crystal; symmetry; system; theory; remark; result
anatase (titanium dioxide); -; Ti-site vacancy (V_{Ti}), charge 0, spin 1, about C1 symmetry, nucleus: Ti with 6 O at 1.77 to 2.47 Å, 3.36 Å from the atom with the most spin; r2SCAN on HSE06 geometries; the state is in doubt; "nuclear quadrupole coupling constant CQ of ⁴⁷Ti 52.9 MHz; spin-up minus spin-down electron count in the atom's Voronoi cell 0.004 electrons"
monoclinic hafnia; P2₁/c; Ti–H defect pair (Ti_{Hf}–Hᵢ), charge 0, spin 1/2, about C1 symmetry, nucleus: Ti with 7 O at 2.08 to 2.20 Å and 1 H at 2.20 Å, part of the defect and with the most spin; HSE06; not checked against measurements; "nuclear quadrupole coupling constant CQ of ⁴⁷Ti 52.2 MHz; nuclear quadrupole coupling asymmetry η 0.23"
4H-SiC; P63mc; interstitial Ti, 4H polytype, charge +2, spin 1, about C3v symmetry, nucleus: Ti with 6 C at 2.09 to 2.34 Å and 6 Si at 2.22 to 2.53 Å, part of the defect and with the most spin; PBEsol on HSE06 geometries; not checked against measurements; nuclear quadrupole coupling constant CQ of ⁴⁷Ti 34.5 MHz
beta-silicon nitride; -; Ti–vacancy defect pair (Ti_{Si}–V_{N}), charge 0, spin 1/2, on the N site with 3 Si at a mean 1.73 Å, about Cs symmetry, nucleus: Ti with 4 N at 1.91 to 2.75 Å, part of the defect and with the most spin; r2SCAN on HSE06 geometries; not checked against measurements; nuclear quadrupole coupling constant CQ of ⁴⁷Ti 20.5 MHz
cubic indium(III) oxide; -; Ti–vacancy defect pair (Ti_{In}–V_{In}), charge -1, spin 1/2, on the In site with 6 O at a mean 2.18 Å and the In site with 6 O at a mean 2.19 Å, about C1 symmetry, nucleus: Ti with 6 O at 1.82 to 2.22 Å, part of the defect, 5.28 Å from the atom with the most spin; DD-PBE0 on HSE06 geometries; "not checked against measurements; this charge is never the stable one"; nuclear quadrupole coupling constant CQ of ⁴⁷Ti -30.6 MHz
tetragonal STO; -; Cu-on-Ti substitution (Cu_{Ti}), charge -1, spin 1, about C1 symmetry, nucleus: Ti with 6 O at 1.91 to 2.01 Å, 3.9 Å from the atom with the most spin, mean of 3 alike; r2SCAN on HSE06 geometries; "not checked against measurements; some of the distortion may be the host's own"; nuclear quadrupole coupling constant CQ of ⁴⁷Ti -4.71 MHz